crystal, case, method, remark, reactive adsorption energy from the gas (negative if exothermic) [eV]
"NH2 adsorbed on Si(100)-(2×1), with one OH and one H on each dimer, and every OH on the same side of the row", "coverage 0.85 per nm², reacted: its N on 2 Si, inserted into a surface bond, and in the surface 1 Si-Si bond opened", r²SCAN+rVV10, "not checked against measurements; electrons probably enter the slab's conduction band, so it's sensitive to the cell and method; other products may be lower", -2.41
HBr on the fluorinated (111) surface of bixbyite In₂O₃ carrying 3.4 bridging F atoms per nm², "coverage 0.56 per nm², reacted: split into Br (on In) and H (on O), 1 Br-H bond opened", HSE06-D3//r²SCAN+rVV10, not checked against measurements; other products may be lower, -2.07
XeF₂ adsorbed on fluorinated monoclinic HfO₂(001) with 7.6 bridging F per nm², "coverage 0.95 per nm², reacted: split into Xe (unbound) and 2 × F (on Hf), 2 Xe-F bonds opened", r²SCAN+rVV10, "not checked against measurements; one of several forms of this termination; the surface is metastable, as it has a lower form; other products may be lower", -1.63
"InMe3 adsorbed on TiN(111), with a full layer of O in the places of the next N", "coverage 1.08 per nm², reacted: split into InC2H6 (on O) and CH3 (on Ti), 1 In-C bond opened", rev-vdW-DF2, not checked against measurements; an idealized termination; other products may be lower, -1.19
"SiH3(NMe2) adsorbed on Ge(100)-(2×1), with one OH and one H on each dimer, and every OH on the same side of the row", "coverage 0.78 per nm², reacted: SiC2H10NO (with OH from the surface, on Ge)", rev-vdW-DF2//r²SCAN+rVV10, not checked against measurements; other products may be lower, -0.78
"Ta(NMe2)5 adsorbed on dried amorphous SiO2, with strained, exposed Si and 1.4 free OH per nm²", "coverage 0.69 per nm², reacted: split into TaC8H24N4 (on O) and C2H6N (on Si), 1 Ta-N bond opened", rev-vdW-DF2//r²SCAN+rVV10, "the same calculation in r2SCAN+rVV10 missed its lab check; one small patch, and a learned potential made the glass; the surface is metastable, as it has a lower form; other products may be lower", -3.48
"Si₂H₆/α-Al₂O₃(0001) adsorption system, bare surface", "coverage 0.73 per nm², reacted: split into Si2H5 (on O) and H (on Al), 1 Si-H bond opened", HSE06-D3//r²SCAN+rVV10, not checked against measurements; other products may be lower, -1.59
"In(NMe2)3 adsorbed on hydroxylated wurtzite ZnO(10-10), with 3.0 terminal OH, 3.0 bridging OH and 3.0 H2O per nm²", "coverage 0.75 per nm², reacted: InC6H20N3O (with H2O from the surface, on O and Zn)", rev-vdW-DF2//r²SCAN+rVV10, "not checked against measurements; counts from the monomer, though the vapour can be largely dimers; other products may be lower", -2.13
"MoCl5 adsorbed on Mo(110), with half a layer of O in threefold hollows (2×1)", "coverage 0.89 per nm², reacted: split into MoCl4 (on Mo and O) and Cl (on Mo), 1 Mo-Cl bond opened", rev-vdW-DF2, not checked against measurements; other products may be lower, -3.62
"2,2,6,6-tetramethyl-3,5-heptanedione (enol) adsorbed on amorphous Si3N4 with 4.3 NH2 and 4.3 NH per nm²", "coverage 0.43 per nm², reacted: 1 of its O on 1 Si, 1 of its C on 1 N, inserted into a surface bond, and in the surface 1 Si-N bond opened", r²SCAN+rVV10, "not checked against measurements; one small patch, and a learned potential made the glass; the surface is metastable, as it has a lower form; other products may be lower", -0.88
HfF₄ on Ta-ended bare θ-TaN(0001), "coverage 1.12 per nm², reacted: split into HfF3 (on Ta) and F (on Ta), 1 Hf-F bond opened", vdW-DF2, "the same calculation in r2SCAN+rVV10 missed its lab check; the surface is metastable, as it has a lower form; other products may be lower", -1.90
"GaEt3 adsorbed on Ru(0001), with a quarter layer of O in hcp hollows (2×2)", "coverage 0.99 per nm², reacted: split into GaC4H10 (on Ru) and C2H5 (on Ru), 1 Ga-C bond opened", r²SCAN+rVV10, not checked against measurements; other products may be lower, -2.53